r2SCAN gives RbFeW2O8 [P-3m1, trigonal] an enthalpy of formation of -2.19 eV/atom. r2SCAN predicts that FeRuO4 [I41md, tetragonal] has a site magnetic moment (max.) of 3.62 Bohr magnetons and a μ_0M_s of 0.00 T.